First-principles data

O vacancy near the interface of orthorhombic Hf0.5Zr0.5O2(100) on amorphous SiO2, 0.3 Å into the orthorhombic Hf0.5Zr0.5O2 from interface 2, total charge 0, reaction: the O vacancy + H2 → 2 H on its cations | r²SCAN + harmonic transition-state theory (remark: one path at one site in one model; may include a change elsewhere in the stack; only H's modes are counted; no tunnelling; not checked against measurements) | hydrogen-to-deuterium isotope effect on the forward reaction rate at 125 °C 1.6 | hydrogen-to-deuterium isotope effect on the forward reaction rate at 400 °C 1.8 | H/D KIE for the reverse step at 125 °C 1.9 | H/D KIE for the reverse step at 400 °C 1.6
a Ge dangling bond (backed by two Si and one Ge) near the interface of SiO2 on relaxed Si0.25Ge0.75(001), 0.9 Å into the Si0.25Ge0.75 from interface 1, total charge 0, reaction: Ge-H → bare Ge + H on a nearby anion | r²SCAN + harmonic transition-state theory (remark: one path at one site in one model; only H's modes are counted; no tunnelling; the same calculation in HSE06 missed its lab check) | hydrogen-to-deuterium isotope effect on the forward reaction rate at 125 °C 2.1 | hydrogen-to-deuterium isotope effect on the forward reaction rate at 400 °C 1.7
regular Si-O bond near the interface of HfO2/SiO2 on Si0.75Ge0.25(001) strained to Si, 1.7 Å into the amorphous SiO2 from interface 1, the upper (001) face of Si0.75Ge0.25 against SiO2, total charge 0, reaction: among the atoms of Si-O + H2, a step that breaks Hf-H and H-H and forms O-H and Si-H | r²SCAN + harmonic transition-state theory (remark: one path at one site in one model; a more direct path may be much lower; only H's modes are counted; no tunnelling; not checked against measurements) | hydrogen-to-deuterium isotope effect on the forward reaction rate at 125 °C 1.6 | hydrogen-to-deuterium isotope effect on the forward reaction rate at 400 °C 1.8 | H/D KIE for the reverse step at 125 °C 3.3 | H/D KIE for the reverse step at 400 °C 2.2
O vacancy near the interface of amorphous SiO2 on single-layer MoS2, 3.2 Å into the amorphous SiO2 from interface 1, total charge +1, reaction: Si-H-Si → Si-Si + H on a nearby anion | r²SCAN+rVV10 + harmonic transition-state theory (remark: one path at one site in one model; only H's modes are counted; no tunnelling; not checked against measurements) | hydrogen-to-deuterium isotope effect on the forward reaction rate at 125 °C 1.7 | hydrogen-to-deuterium isotope effect on the forward reaction rate at 400 °C 1.5
vacant N site near the interface of SiO2 on both polar faces of GaN, 0.7 Å into the GaN from interface 2, the N face, (000-1), of GaN against SiO2, total charge +2, reaction: H in the N vacancy → the vacancy + H on a nearby anion | r²SCAN + harmonic transition-state theory (remark: one path at one site in one model; may include a change elsewhere in the stack; only H's modes are counted; no tunnelling; not checked against measurements) | hydrogen-to-deuterium isotope effect on the forward reaction rate at 125 °C 1.8 | hydrogen-to-deuterium isotope effect on the forward reaction rate at 400 °C 1.5 | H/D KIE for the reverse step at 125 °C 4.2 | H/D KIE for the reverse step at 400 °C 2.5
near-interface Si dangling bond with three O back-bonds at SiO2/Si-strained Si0.5Ge0.5(001), 3.6 Å into the amorphous SiO2 from interface 2, total charge 0, reaction: Si-H + H′2 → Si-H′ + HH′ | r²SCAN + harmonic transition-state theory (remark: one path at one site in one model; an end point may not be fully relaxed; only H's modes are counted; no tunnelling; the same calculation in HSE06 missed its lab check) | hydrogen-to-deuterium isotope effect on the forward reaction rate at 125 °C 2.1 | hydrogen-to-deuterium isotope effect on the forward reaction rate at 400 °C 2.0
a regular Si-N bond near the interface of Si4O5N2 on Si(001), 0.9 Å into the Si from interface 1, total charge 0, reaction: Si-N + H2 → Si-H + H-N | r²SCAN + harmonic transition-state theory (remark: one path at one site in one model; only H's modes are counted; no tunnelling; not checked against measurements) | hydrogen-to-deuterium isotope effect on the forward reaction rate at 125 °C 2.4 | hydrogen-to-deuterium isotope effect on the forward reaction rate at 400 °C 2.0 | H/D KIE for the reverse step at 125 °C 3.1 | H/D KIE for the reverse step at 400 °C 2.1
an O vacancy near the interface of nitrided SiO2 on the polar faces of 4H-SiC, 0.4 Å into the amorphous SiO2 from interface 1, the Si face, (0001), of 4H-SiC against nitrided SiO2, total charge 0, reaction: Si-Si + HCl → Si-Cl + H-Si | r²SCAN + harmonic transition-state theory (remark: one path at one site in one model; may include a change elsewhere in the stack; only H's modes are counted; no tunnelling; not checked against measurements) | hydrogen-to-deuterium isotope effect on the forward reaction rate at 125 °C 2.8 | hydrogen-to-deuterium isotope effect on the forward reaction rate at 400 °C 2.0 | H/D KIE for the reverse step at 125 °C 3.1 | H/D KIE for the reverse step at 400 °C 2.0